{"formula": "Cu(0.1% Zr) with Σ5(310) grain boundaries and 140 nm grain size", "xc": "PBE activation and segregation energies in a Korhonen-type stress, solute and void model", "log₁₀ of the lifetime τ in hours": 6.39}
{"formula": "orthorhombic gadolinium oxide bromide", "sg": "Pmmn", "xc": "r²SCAN+rVV10", "mass per unit volume [g/cm^3]": 5.74, "E_hull (compound itself excluded from the hull) [meV/atom]": 128, "cohesive energy [eV per atom]": 5.96}